compound  space group  system  method  total spin magnetic moment of the cell [Bohr magnetons]  highest spin magnetic moment among all atomic sites [Bohr magnetons]
tetragonal Zr<sub>3</sub>GeO<sub>8</sub>  I-42m  neutral vacancy on the Zr sublattice (V<sub>Zr</sub>) (8-fold site), 24 atoms per supercell  AM05  4  0.481